First-principles data

the gas-phase dissociative ionization e⁻ + LaCl2(OSiMe3) → LaCl2⁺ + OSiMe3 + 2 e⁻ by CCSD(T)//ωB97X-D3(BJ) (remark: not checked against measurements) → thermochemical onset at 0 K 11.81 eV
gas-phase dissociative ionization e⁻ + V(vinyl)4 → V(vinyl)3⁺ (rearranged) + C2H3 + 2 e⁻ by ωB97M-V//ωB97X-D3(BJ) (remark: not checked against measurements) → thermochemical onset at 0 K 8.70 eV